DFT results

fluorinated β-phase Ga2O3(010) with 11.6 F per square nanometre, ligand transfer F* + BBr3 → Br* + BFBr2, which hands Br to a top Ga atom (originally bonded to 3 F and 2 O), 1.37 nm² cell; r2SCAN+rVV10 (remark: not checked against measurements; the ligand ends on another atom; the surface is metastable, as it has a lower form); energy of reaction between the separated reactants and the separated products -1.16 eV
methylated amorphous SiO2 (a model of SiOCH), with 2.8 Si-CH3 and 1.4 OH per nm², trimethylaluminium adsorbed, 1.45 nm² cell, gas at 10 Pa; transition-state theory on optB88-vdW//r2SCAN+rVV10 (remark: not checked against measurements; one patch of a glass that a learned potential made; the slab may have a lower form); log10 of the equilibrium site occupancy (fraction of sites) by the intact molecule at 250 °C, neglecting reactions -4.7
a-Al2O3 with a surface OH coverage of 7.2 per nm², reaction O-H* + HfCpCl3 → O-HfCl3* + CpH (HfCpCl3 = trichloro(cyclopentadienyl)hafnium), 1.11 nm² cell; r2SCAN+rVV10 (remark: not checked against measurements; one patch of a glass that a learned potential made; other bonds change too; the slab has a lower form); E(adsorbed products) − E(separated reactants) -1.05 eV; E(separated products) − E(separated reactants) -0.59 eV; product desorption energy 0.47 eV
pair of neutral P and Co atoms in vacuum, lowest electronic state found, relative to the separate atoms; scalar-relativistic Hartree-Fock (remark: not checked against measurements); interatomic potential energy U(r) at r = 0.5 Å 801.0 eV; interatomic potential energy U(r) at r = 0.6 Å 464.5 eV; interatomic potential energy U(r) at r = 0.7 Å 275.1 eV; interatomic potential energy U(r) at r = 0.8 Å 159.5 eV; interatomic potential energy U(r) at r = 0.9 Å 95.06 eV; interatomic potential energy U(r) at r = 1 Å 59.73 eV